When chlorine substituting for oxygen (ClO) (site 3 of 4) in orthorhombic Hf2AgLaO6 [Pmn2_1, No. 31] (1 out of 24) is calculated with DFT (PBE), the unit-cell edge length a is 8.419 Å, the length of lattice vector b is 5.892 Å, the lattice constant c is 5.674 Å, the average distance from the dopant site to its 2 nearest neighbors is 2.564 Å and the volume change per atom is 3.258 %.
When neutral antisite bismuth on the tellurium sublattice (BiTe) (next to 3 Bi) in a sheet of Bi4Sb2Te9 (30-atom cell, chemical potentials of the pure elements) is calculated with PET-MAD-S 1.6 (machine-learned potential), the energy of formation is 0.82 eV.
When a neutral Te vacancy in a sheet of Al2TeSe (36-atom cell) is calculated with DFT (PBEsol) (remark: doubtful), the VBM depth below vacuum is 5.36 eV.
When the (10-10) surface of wurtzite MgSe [P63mc] (7.3 Å film) is calculated with PBE+D3(BJ), the calculated direct gap Eg,dir is 2.799 eV. In experiments on bulk MgSe (zinc blende, F-43m), the band gap is 4.05 eV (300 K).
When phosphorus substituting for carbon (PC) (site 6 of 6) in trigonal SnSi5C6 [P3m1, No. 156] (1 out of 24) is calculated with HSEsol (remark: doubtful), the cell spin magnetic moment is 0.500 μ_B and the largest on-site spin moment is 0.007 μ_B.
When a neutral Ti vacancy (site 1 of 2) in Ti5SiN8 [I-4] (28-atom cell) is calculated with revPBE, the largest on-site spin moment is 0.495 μ_B.
We ran PET-OMat-S+D3(BJ) (machine-learned potential) on a two-dimensional (2D) nanosheet of bulk Janus 3R-MoSSe (2 ML) and found that its cleaving energy is 0.56 J m⁻².
When GeS [R3m] is calculated with BLYP, the calculated bandgap is 0.28 eV. In the lab, GeS (orthorhombic) shows a band gap of 1.6 eV (indirect).
When tetragonal SnHfCaBaO6 [I-4, No. 82] is calculated with MACE-MPA-0+D3(BJ) (machine-learned potential), the E_form is -3.03 eV/atom.
We ran DFT (PBE) on neutral antisite zirconium on the tin sublattice (ZrSn) in orthorhombic SnZrSe4 [Imma, No. 74] (24 atoms/cell) and found that its mean outward NN displacement Δr around the defect is -0.054 Å and its largest displacement of a host atom is 0.113 Å.
When a sheet of Sn2S3Se [C2/m] (1 layer) is calculated with DFT-LDA, the VBM depth below vacuum is 6.40 eV.
We ran DFT (PBEsol) on the (100) surface plane of tetragonal MoTiN [I-4m2, No. 119] (6.3-Å-thick slab) and found that its vacuum work function is 3.94 eV.